{"formula": "BaPtAl6", "sg": "P4/mmm, No. 123", "case": "neutral Pt-on-Al antisite (5-fold site), 32-atom host supercell, chemical potentials taken from the elemental phases", "xc": "HSE06", "remark": "doubtful: it includes the strain energy of another functional's geometry", "ΔE_f [eV]": -2.0}